First-principles data

ScNiGa$_2$ (space group Cmcm) / phonons alone in r2SCAN, at 300 K / mean free path of electrons at 300 K in r2SCAN 8.5 nm
Ag2HgSiTe4 (space group I-4) / r²SCAN / density 6.26 g/cm³ / energy above competing phases -4 meV/atom / cohesive energy 2.63 eV/atom
Cs$_2$Tl$_8$Al$_{10}$HfGe$_9$O$_{40}$ (space group P$\bar{4}$) / HSE06 / calculated least direct gap 4.78 eV / density 4.50 g/cm³ / energy above competing phases 21 meV/atom
NbWTc2 (space group Fm-3m) / r²SCAN / volume 16 Å³/atom
KSbP$_2$S$_6$(001) surface (space group P2$_1$) / r2SCAN+rVV10 / surface energy 0.3 J/m2
CrMoSiO$_6$ (space group P4$_2$nm) / r2SCAN+U / net moment 0.0 μB/atom
GdCuO$_2$ (space group Pnma) / r²SCAN / bulk modulus 110 GPa
Zn4Sn2SeS3Cl8 (space group Pm) / r2SCAN+rVV10 / density 3.65 g/cm³ / energy above competing phases 10 meV/atom / cohesive energy 3.11 eV/atom
RbMnZrF7 (space group Cmcm) / r2SCAN+U+rVV10 / density 4.05 g/cm³ / energy above competing phases 2 meV/atom
BaS$_2$ (space group P6$_3$/mmc) / HSE06+D3 / energy of formation -1.5 eV/atom
RbB$_2$PO$_6$(010) surface (space group Pna2$_1$) / r²SCAN / surface energy 0.3 J/m2
SrCaAgInAs2H2 (space group Pmna) / HSE06 / calculated band gap 1.6 eV
Bi$_2$In$_2$Te$_5$ (space group P$\bar{3}$m1) / rev-vdW-DF2 / volume 36 Å³/atom
FeIr$_5$ (space group Cmmm) / r²SCAN / bulk modulus 326 GPa
ordered Mg$_{0.5}$Zn$_{0.5}$Sb$_2$(311) surface (space group F222) / r²SCAN (remark: may be polar) / surface energy 0.4 J/m2
CsGd$_2$CuS$_4$ (space group Cmcm) / r2SCAN+rVV10 / volume 24 Å³/atom